Task: estimate the HSE06 result for Tl2GaTiCl6 in P-1, no. 2.
Answer: theoretical least direct gap 2.60 eV and theoretical band gap with spin-orbit coupling 2.44 eV